First-principles data

DFT (r2SCAN) gives Cd incorporated on the Al sublattice (site 1 of 2) in ScInAl₂O₆ (R3) (1 in 8) (remark: doubtful: it includes the strain energy of another functional's geometry) a substitution energy of 7.87 eV. MACE-MPA-0+D3(BJ) (machine-learned potential) predicts that Ga incorporated on the C sublattice in LiC (Immm) (1 in 16) has a substitution energy of 2.99 eV. DFT (PBEsol) gives Sn incorporated on the Al sublattice (next to 8 Al and 4 Mo) in NbMoAl₆ (P4/mmm) (1 in 24) (remark: doubtful: it includes the strain energy of another functional's geometry) a substitution energy of 1.44 eV. DFT (PBE) predicts that Cl substituting for S in Zn2SSe (P63mc) (1 in 8) has a substitution energy of 1.34 eV. DFT (LDA) gives Se incorporated on the P sublattice in ordered AlAs₀.₅P₀.₅ (P-4m2) (1 in 8) (remark: doubtful: it includes the strain energy of another functional's geometry) a substitution energy of 0.55 eV. DFT (PBEsol) gives Ge incorporated on the Al sublattice in alpha-LiAlO₂ (R-3m) (under +1% of biaxial strain in the (0001) plane ({111} on the underlying cubic axes), 1 in 13) a substitution energy of 6.08 eV. PBE+D3(BJ) predicts that Si substituting for As in InAlPAs (P3m1) (1 in 9) (remark: doubtful: it includes the strain energy of another functional's geometry) has a substitution energy of 1.40 eV. DFT (LDA) gives Zn incorporated on the Pd sublattice (site 1 of 2) in Pd₃Ni₄Ge₄Si (Fmm2) (1 in 6) (remark: doubtful: it includes the strain energy of another functional's geometry) a substitution energy of 0.73 eV. PBE+D3 gives Cl incorporated on the S sublattice in ordered LaSe₀.₇₅S₀.₂₅ (Pm-3m) (1 in 4) (remark: doubtful: it includes the strain energy of another functional's geometry) a substitution energy of 0.89 eV. PET-OMat-S (machine-learned potential) predicts that I incorporated on the Te sublattice (site 2 of 5) in In₇Te₁₀ (R32) (1 in 20) has a substitution energy of -0.31 eV. SevenNet-l3i5 (machine-learned potential) predicts that In substituting for Sn (site 3 of 4) in SnSi2 (Cm) (1 in 12) has a substitution energy of 0.15 eV. DFT (PBEsol) predicts that Mg incorporated on the Si sublattice in Si₄Ge₃C (P-43m) (1 in 16) (remark: doubtful: it includes the strain energy of another functional's geometry) has a substitution energy of 0.17 eV. DFT (PBEsol) gives Ge substituting for Ga in In2GaAlSb4 (Pmm2) (1 in 4) (remark: doubtful) a substitution energy of 0.79 eV. DFT (PBE) gives Bi incorporated on the As sublattice in zincblende GaAs (1 in 16) a substitution energy of 1.02 eV. PET-OMat-S+D3(BJ) (machine-learned potential) gives Bi incorporated on the Ge sublattice in pyrochlore Y₂Ge₂O₇ (Fd-3m) (1 in 8) a substitution energy of 3.59 eV. DFT (PBEsol) predicts that O incorporated on the N sublattice (site 3 of 6) in ordered Ga₀.₅Al₀.₅N (P3m1) (1 in 24) (remark: doubtful) has a substitution energy of -0.46 eV. PET-OMat-S (machine-learned potential) predicts that Sn substituting for Ga in CuAu-ordered GaAlAs2 (P-4m2) (1 in 8) has a substitution energy of 0.85 eV. DFT (LDA) predicts that B substituting for C (next to 6 Zr) in Zr3TiC4 (Pm-3m) (1 in 16) (remark: doubtful: it includes the strain energy of another functional's geometry) has a substitution energy of 1.28 eV. SevenNet-0 (machine-learned potential) gives O incorporated on the N sublattice (next to 2 In, 2 Sc and 2 Y) in YSc₂InN₄ (Pmmm) (1 in 16) a substitution energy of -2.60 eV. DFT (PBE) gives C incorporated on the B sublattice in LaRu₃B₂ (P6/mmm) (1 in 12) a substitution energy of 0.94 eV. DFT (PBE) predicts that Hg substituting for Al (site 1 of 2) in NbNiAl2 (I-4m2) (1 in 18) has a substitution energy of 1.71 eV. rev-vdW-DF2 gives Bi incorporated on the Sb sublattice in Hf₄CoIr₃Sb₄ (P-43m) (1 in 8) (remark: doubtful: it includes the strain energy of another functional's geometry) a substitution energy of 1.05 eV. PBE+D3(BJ) predicts that Ge incorporated on the Al sublattice (site 3 of 3) in ordered In₀.₂Ga₀.₂Al₀.₆As (R3m) (1 in 12) (remark: doubtful: it includes the strain energy of another functional's geometry) has a substitution energy of 1.47 eV. DFT (PBEsol) predicts that Ge incorporated on the P sublattice in wurtzite BP (1 in 18) has a substitution energy of 1.99 eV. DFT (PBEsol) predicts that F substituting for O in ThO2 (Fm-3m) (1 in 16) has a substitution energy of 1.58 eV. DFT (PBEsol) predicts that N substituting for C in Zr2CS MAX phase (P63/mmc) (1 in 8) has a substitution energy of -1.50 eV. DFT (r2SCAN) gives Hf incorporated on the Ti sublattice in Sr₂TiNbO₆ (P4/mmm) (1 in 4) (remark: doubtful: the cell's symmetry or starting geometry may have kept it from a lower structure) a substitution energy of -0.38 eV. revPBE gives Zn substituting for Ga in Ga2Al5As7 (P1) (1 in 4) (remark: doubtful: it includes the strain energy of another functional's geometry) a substitution energy of 0.86 eV. DFT (PBE) predicts that Bi substituting for Ge (site 2 of 7) in SiGe (Cm) (1 in 21) has a substitution energy of 1.52 eV. PET-OMat-S (machine-learned potential) gives Hg incorporated on the Al sublattice (site 1 of 4) in Ti₂NbAl₉ (C2/m) (1 in 18) a substitution energy of 1.38 eV. r2SCAN+rVV10 predicts that P substituting for Te in ZrSiTe (P4/nmm) (1 in 16) (remark: doubtful: it includes the strain energy of another functional's geometry) has a substitution energy of 0.74 eV. PET-OMat-S (machine-learned potential) predicts that Cl incorporated on the Br sublattice in InBr (Cmcm) (1 in 12) (remark: doubtful: it includes the strain energy of another functional's geometry) has a substitution energy of -0.34 eV.